DFT results

According to r2SCAN meta-GGA, ThBeSi (P-6m2) has an electrical resistivity due to phonon scattering at room temperature in the direction of highest conductivity, calculated with r²SCAN of 11.66 μΩ cm, a resistivity ratio of the least conductive to the most conductive direction at the r2SCAN level of 1.37, an electrical resistivity due to phonon scattering at 77 K, calculated with Ziman's formula and the r2SCAN functional of 1.51 μΩ cm, a phonon-limited (1/ρ)(dρ/dT) at room temperature from r2SCAN of 0.41 % per K, a Drude relaxation time at room temperature (r2SCAN) of 42.1 fs and an unscreened plasma frequency ω_p from the r²SCAN functional of 3.01 eV.